DFT results

Within r²SCAN+rVV10, Ta2WN3 (P-6m2) (remark: doubtful: it includes the strain energy of another functional's geometry) is found to have an enthalpy of formation of -1.02 eV/atom. Measurements on CdSe (P63mc) find a formation enthalpy of -32.6 kcal/mol (300 K). rock-salt CdSe was studied in PBE (remark: doubtful: it includes the strain energy of another functional's geometry), where its enthalpy of formation equals -0.47 eV/atom.